Q: What does r2SCAN give for tetragonal Li$_2$MgGeTe$_4$ (space group No. 82) (+1% isotropic strain within the (001) plane) (remark: without LO-TO splitting)?
A: The highest zone-center phonon is 325 cm-1.